## Bi₄Sb₂Te₉ (C2/m)
rVV10 results
theoretical VBM–CBM gap: 0.16 eV

## orthorhombic BaCl₂ (Pnma), Te_Cl (12-fold site), with 6.25% tellurium
HSE06@PBE results
theoretical largest spacing between adjacent energy levels near the Fermi level: 2.998 eV
theoretical electronic gap between occupied and empty levels: 1.269 eV
net spin magnetization integrated over the cell: 1 μ_B
maximum site-projected spin moment: 0.325 μ_B

## BGaN₂ (P3m1), (112̄0) facet, 4.3 Å thick film
PET-OMat-S (machine-learned potential) results
surface energy γ: 0.93 J/m²

## GaN₅Sr₆ (P6₃/mcm), Cuᵢ⁰, cell size N_atoms = 24
revPBE results
theoretical largest spacing between adjacent energy levels near the Fermi level: 0.967 eV
theoretical electronic gap between occupied and empty levels: 0.000 eV